First-principles data

the aqueous equilibrium [SiF4(OH)]⁻ + HF ⇌ [SiF5(H2O)]⁻ | ωB97M-V/SMD//B3LYP-D4 with no outer waters (remark: not checked against measurements, and ωB97M-V/SMD's mean absolute error on binding constants is 8.1 log units) | log10 of the equilibrium constant at 25 °C 4.4 | standard Gibbs energy of reaction at 25 °C -25.3 kJ/mol